NH₃(ad) on a Ru(101̄5) slab preloaded with 1.8 acac ligands per nm², 1.69 nm² cell, acac: acetylacetonate by optB88-vdW//rev-vdW-DF2 (remark: the same calculation in rev-vdW-DF2 missed its lab check on clean surfaces; the clean surface's cell may differ in width) -> change in adsorption energy from the clean surface (positive if weaker) -0.26 eV